Computed values

Crystal; Space group; Method; Result
Cs2PaS3; Cmcm; r²SCAN+rVV10; "electron density of states mass 9.9 m_e; effective density of conduction states at 300 K 7.8e+20 per cm³; distance to the next conduction band of its spin 0.00 eV; distance to the conduction bottom of the other spin 0.38 eV; hole mass 22 m_e; hole density of states mass 11 m_e"
Bi4V2O11; Cm; r2SCAN meta-GGA; "electron density of states mass 6.2 m_e; effective density of conduction states at 300 K 3.8e+20 per cm³; distance to the next conduction band 0.00 eV; hole mass 2.3 m_e; hole density of states mass 2.4 m_e; effective density of valence states at 300 K 9.4e+19 per cm³"